The model's 5 W atoms bonded to ten W and one Hf in the electrode in a stack of amorphous HfO2 between W(110) electrodes was studied in PBEsol on r2SCAN geometries (remark: atoms' shifts narrowly missed their lab check; one small model of the interface; the stack has a lower, rebuilt form), where its mean W 4f binding energy minus its electrode-interior mean in the initial-state picture equals -0.30 eV, its lower end of the range of initial-state W 4f XPS shifts relative to the mean line within the electrode equals -0.48 eV and its upper end of the range of initial-state W 4f XPS shifts relative to the mean line within the electrode equals 0.00 eV.
Within ωB97M-V//ωB97X-D3(BJ), the gas-phase ligand exchange CuI + SiH3N(CH3)2 → Cu(N(CH3)2) + SiH3I (remark: not checked against measurements) is found to have a molar reaction enthalpy ΔrH at T = 298 K of 167.0 kJ mol⁻¹, a reaction Gibbs energy ΔrG at 100 °C and 1 bar of 165.1 kJ mol⁻¹, a reaction Gibbs energy ΔrG at 200 °C and 1 bar of 164.4 kJ mol⁻¹, a reaction Gibbs energy ΔrG at 300 °C and 1 bar of 163.7 kJ mol⁻¹ and a reaction Gibbs energy ΔrG at 400 °C and 1 bar of 162.9 kJ mol⁻¹.
Within rev-vdW-DF2, the band of the O-C stretch of CH3 bonded to O (mixed with the skeletal bend at Ru bonded to O and 9 Ru; one mode per cell) at the reacting site before the step OMe* + H* → MeOH (earlier: MeOH dissociates at a bond to H) on clean Ru(0001) (1.0 nm² cell) (remark: such values missed their lab check in r2SCAN+rVV10) is found to have a harmonic wavenumber of 975 1/cm.
O trapped at a vacancy in titanium (Ti) (space group P6_3/mmc) (vacancies in equilibrium, under 1 bar each of H2O and H2, if no compound forms) was studied in RPBE on rescaled r2SCAN geometries (remark: not checked against measurements; a site further from the vacancy may bind it more; beyond the dilute limit, so only a formal value), where its log10 of the oxygen solubility (atoms per host atom) at 100 °C equals 10.5, its log10 of the oxygen solubility (atoms per host atom) at 400 °C equals 5.2 and its log10 of the oxygen solubility (atoms per host atom) at 800 °C equals 2.9.
Within r2SCAN+rVV10, EtCOOH adsorbed on amorphous SiO2 with 2.1 OSiMe3 and 2.1 OH per nm² (coverage 0.69 per nm², intact) (remark: distant slab atoms move, so it may depend on the cell's size; one small patch, and a learned potential made the glass; the surface is metastable, as it has a lower form; at best metastable, as a reacted form is lower in r2SCAN+rVV10) is found to have an adsorbate charge state from Bader charge analysis (net charge, electron gain negative) of 0.01 e and an adsorption-induced vacuum level shift of -0.18 eV.
Within LAK on r2SCAN geometries, an O atom (bonded to 3 Ga; 3.39 Å from the defect) at interstitial H (charge -1; as a hydroxyl; nearest metals Zn at 2.2 Å, Ga at 2.5 Å, Ga at 2.7 Å, In at 2.8 Å and Ga at 3.0 Å) in amorphous mixed oxide of indium, gallium and zinc in the atomic proportions 1:3:2 (remark: such values missed their lab check; a learned potential made the glass; it may ionize in a larger cell; metals trap two of the electrons, and in HSE06 such forms are almost never as stable as charge +1; includes a lasting rearrangement of the glass) is found to have a ¹⁷O quadrupolar coupling constant C_Q of 5.63 MHz.
Within r2SCAN-D4/SMD//B3LYP-D4, the aqueous cleavage of the Si-O bond of Si(OSiH3)2(OH)-OSiH3 (a cluster model of SiO2) by HF2⁻ (3 further explicit waters, etchant at 1 mol/L, associative path) (remark: this method missed its lab check) is found to have a product-complex free energy at 25 °C, referenced to the free reactants of 16.1 kJ mol⁻¹.
Within r²SCAN, an In atom (bonded to 5 O; 2.86 Å from the defect) at an O vacancy holding two H (charge +2; as one H on metal and a hydroxyl; the missing O was bonded to 2 Ga and 1 Zn; nearest metals Ga at 1.8 Å, Zn at 1.9 Å, Ga at 2.4 Å, In at 2.8 Å and Zn at 3.6 Å) in a-InGaZnO4 model prepared by cooling at 270 K/ps (remark: not checked against measurements; a learned potential made the glass; includes a lasting rearrangement of the glass; without the cell's charged background, about 0.2 eV higher per unit of positive charge; with the core hole its sign may differ) is found to have an initial-state indium 1s core-electron binding energy minus its mean value in the film without defects of 0.43 eV and an initial-state In 1s core-level shift (CLS) from the same atom's binding energy in the pristine structure of 0.33 eV.
An O atom (bonded to 2 In and 1 Ga; 2.53 Å from the defect) at interstitial H (charge -1; as a hydroxyl; nearest metals In at 2.6 Å, Ga at 2.6 Å, In at 2.6 Å, Ga at 2.9 Å and Ga at 3.3 Å) in amorphous In-Ga-Zn oxide (In:Ga:Zn = 1:2:1) was studied in r²SCAN (remark: such values missed their lab check; a learned potential made the glass; metals trap two of the electrons, and in HSE06 such forms are almost never as stable as charge +1; includes a lasting rearrangement of the glass), where its ¹⁷O quadrupolar coupling constant C_Q equals 4.76 MHz and its quadrupolar asymmetry parameter ηQ equals 0.71.
a free-standing (101) slab of polar orthorhombic (Pca21) Hf0.5Zr0.5O2 with 8 cation layers (polar axis c, Hf and Zr in alternate planes, at +3% biaxial strain, with 1 × (OH⁻ added on the positive face and H⁺ added on the negative face) per 39 Å² cell) was studied in r2SCAN+rVV10 (remark: not checked against measurements), where its polar displacement in the middle of the film as a fraction of the bulk value, along the bulk displacement direction equals 114 %, its in-plane polar displacement of cations relative to anions at the film centre (magnitude) equals 0.188 Å and its cation off-centering with respect to the anion sublattice in the middle of the film, toward the positive face equals 0.197 Å.
Interstitial nitrogen in ferroelectric lithium tantalate (space group R3c) was studied in r²SCAN, where its nearest-neighbour distance dNN of N (neighbour: O), charge +3 equals 1.28 Å, its nearest-neighbour distance dNN of N (neighbour: O), charge +2 equals 1.35 Å, its nearest-neighbour distance dNN of N (neighbour: O), charge -1 equals 1.50 Å and its nearest-neighbour distance dNN of N (neighbour: Ta), charge -3 equals 2.06 Å.
Within ωB97M-V/SMD//B3LYP-D4 with no outer waters and a literature proton hydration energy, the aqueous half-reaction [Cu(CH3O3S)(H2O)5]⁺ + e⁻ ⇌ [Cu(CH3O3S)(H2O)3] + 2 H2O (ligand, in any protonation state: methanesulfonate) (remark: this method missed its lab check; the method's mean absolute error on like measurements is 0.49 V) is found to have a standard electrode potential relative to the standard hydrogen electrode (SHE) of 0.59 V.
Within r²SCAN, Ru at the coincidence interface of Cu(111) with Ru(0001) (one solute atom per 0.72 nm², matched at 13:12 surface cells, rotated by 16.1°, Ru strained by -2.7% and -2.7%) (remark: this method missed its lab check; an idealized interface, with no sites tried inside the Ru; the conductor would break within itself first) is found to have a Rice-Wang change in work of separation per solute atom, solute on the Cu fracture surface (negative if embrittling) of 0.53 eV and a ΔW_sep per unit area, solute staying with the Cu slab on separation of 0.12 J m⁻².
a single ruthenium adatom on Cu(111) whose surface layer is a quarter Pd was studied in r2SCAN+rVV10 (remark: this method missed its lab check on metal adatoms; the added element's arrangement is assumed), where its adatom binding energy relative to the free atom (negative = bound) equals -3.427 eV.
Within r2SCAN-D4//PBE0-D3(BJ), the gas-phase reaction Mn(MeCp)2 → Mn(MeCp) + MeCp (remark: not checked against measurements; a ground state's spin is unsure) is found to have a bond strength as the dissociation enthalpy at T = 298 K of 290.3 kJ mol⁻¹.
A substitutional zirconium impurity at the molybdenum site in alpha-molybdenum disilicide (space group I4/mmm) was studied in GGA-PBEsol (remark: not checked against measurements), where its ΔEf at a hydrostatic volume change ΔV/V0 = -1.5% equals 161 meV, its ΔEf at a hydrostatic volume change ΔV/V0 = +1.5% equals -159 meV, its formation energy shift under -2% in-plane biaxial strain on (001) equals 208 meV, its formation energy shift under +2% in-plane biaxial strain on (001) equals -227 meV, its change in defect formation energy at -1% strain under uniaxial stress along [100] equals 24 meV and its change in defect formation energy at +1% strain under uniaxial stress along [100] equals -54 meV.
a shorted MIM capacitor with a wurtzite Al0.67Sc0.33N(0001) dielectric and Al(111) electrodes (8 cation planes thick, ordered alloy with zigzag chains of the rarer cation, fcc Al strained to fit the film, abrupt single-domain model, with 1/3 N added for each outermost cation at its top interface, polarized away from the top interface) was studied in RPBE on r2SCAN+rVV10 geometries (remark: not checked against measurements; an electrode reconstructed), where its Ez in the film (+z along the out-of-plane polarization) equals 1.5 MV/cm.
Within transition-state theory on rev-vdW-DF2//r2SCAN+rVV10 (no better than guessing on published processes), the initial uptake of bis(ethylcyclopentadienyl)ruthenium after the inhibitor acetylacetone (enol) (100 Pa; a full layer wherever it stays) on bare Co(0001) vs. methylated amorphous SiO2 standing in for SiOCH, σ(Si-CH3) = 2.8 nm⁻², σ(OH) = 1.4 nm⁻² (precursor at 10 Pa) (remark: this method missed its lab check on sticking probabilities; first steps on ideal surfaces, not a film's selectivity; one patch of a glass that a learned potential made; the limits are for a further step that takes 1 s or no time; the slab may have a lower form; this approach missed its lab check on selectivity; uptake on Co(0001) may be too high; uptake on SiOCH may be too high) is found to have a lower bound on the orders of magnitude by which uptake is faster on Co(0001) than on SiOCH at 150 °C of -9.2 and an upper limit of log10 of the uptake rate on Co(0001) over that on SiOCH at 150 °C of -6.3.
Within DD-r2SCAN, a substitutional iridium impurity at the hafnium site in monoclinic hafnium oxide (net spin 1 μB at charge -4 and 0 μB at charge -5, in a metastable form at charge -5) (remark: one charge is never the lowest (negative U); an unsure charge correction; the host also self-traps holes; such values missed their lab check) is found to have a vertical emission energy for radiative capture of a hole by the defect in charge state -5 of 4.43 eV.
Within HSE06 on r2SCAN+rVV10 geometries, antipolar orthorhombic (Pbca) Hf0.5Zr0.5O2 (clamped to the polar phase's (001) plane at +2% biaxial strain, in its own lowest orientation, one quasi-random Hf16Zr16O64 cell) (remark: not checked against measurements) is found to have an energy above the polar Pca2_1 film of -12.1 meV per formula unit.
Within r2SCAN+rVV10, GaEt3 adsorbed on fluorinated wurtzite ZnO(10-10), with 11.9 F per nm² (coverage 0.75 per nm², reacted: split into GaC4H10 (on F and O) and C2H5 (on Zn), 1 Ga-C bond opened) (remark: not checked against measurements; the surface is metastable, as it has a lower form; other products may be lower) is found to have an energy change on reactive adsorption of the gas-phase molecule (negative if exothermic) of -1.92 eV.
A C atom (in C2H6N; bonded to 3 H and N; one of 2 alike) of reacted Ta(NMe2)5 (split into C6H18N3Ta (on Si) and 2 × C2H6N (on Si)) on bare Si(100), with buckled dimers (p(2×2)) (coverage 0.85 per nm²) was studied in r2SCAN on r2SCAN+rVV10 geometries (remark: other products may be lower), where its ground-state q_Bader(C) equals 0.33 e, its Q_Bader of C (final state, incl. core-hole charge) equals -0.77 e, its gain in QTAIM electron population of the adsorbate due to the core hole (exaggerates the charge transfer) equals 0.14 and its full span of initial-state C 1s XPS shifts within the set of like atoms (highest − lowest) equals 0.29 eV.
oxygen vacancy in 5:1:6 amorphous In-Ga-Zn oxide (In:Ga:Zn cation ratio) (162-atom sample no. 7, Fermi level at the conduction band minimum, against ½O2) was studied in HISS (remark: a learned potential made the glass; not checked against measurements; the highest saddle's energy is only estimated; corrected for the glass's own relaxation), where its E_f + Em (lowest formation energy, long-range migration barrier), q = +2 equals 3.54 eV.
Within r2SCAN+rVV10, the reaction SiH3CH3(g) → SiH2CH3* + H* (dissociative adsorption; SiH2CH3 goes to the Ge atom and H to the Si atom) at neighbouring atoms of two dimers in one row (bare Si and bare Ge) on clean Si(001) 2×1 (2.36 nm² cell) (remark: not checked against measurements) is found to have an adsorption energy before reaction, E(adsorbed) − E(separated) of -0.57 eV.